NiSc7I12 (R-3), (11-20) surface by r2SCAN+rVV10 => surface energy 0.21 J/m2
monoclinic S5 Te1 Y4 (No. 5) by DFT-HSE06 => calculated E_g^dir 2.86 eV, calculated band-gap energy (incl. SOC) 2.57 eV